DFT results

crystal	symmetry	theory	result
tetragonal SrNi4Sn6	I-42m, tetragonal	r2SCAN	dNN(Ni–Sn) 2.51 Å; dNN(Sr–Ni) 3.36 Å
Cs3Er(AsO4)2	P-3m1	r2SCAN	electron mass m* in the basal (ab) plane 0.41 m₀; c-axis electron effective mass 0.50 m₀
cubic NaCaCrH6	F-43m, cubic	r²SCAN shifted to the HSE06 gap	direct absorption onset at α = 10 μm⁻¹ 5.21 eV; direct absorption coefficient at 589 nm 0.00 per μm; maximum theoretical PV efficiency for a 0.5-micrometer-thick absorber (direct absorption only) 0.0 %
monoclinic Ca5Mg4	C2/m, monoclinic	r2SCAN	real part ε1 of the complex permittivity for 633 nm light -9.5; imaginary part of the dielectric constant at a wavelength of 633 nm 6.3
tetragonal CaPt2AlSn	P4/nmm, tetragonal	r2SCAN	density of states at the Fermi level 0.53 per eV per atom
triclinic CuZn2(PO4)2	P-1, triclinic	r2SCAN	dNN(P–O) 1.52 Å; dNN(Cu–O) 1.90 Å; dNN(Zn–O) 1.96 Å
tetragonal IrPd4In5	P4/mmm, tetragonal	r2SCAN	C11 183 GPa; C12 119 GPa; C13 137 GPa; C33 157 GPa; C44 64.6 GPa; C66 57.1 GPa
monoclinic LaY6Al2	C2/m, monoclinic	r2SCAN	avg. Bader charge (La) 0.76 e; avg. Bader charge (Y) 0.58 e; avg. Bader charge (Al) -2.13 e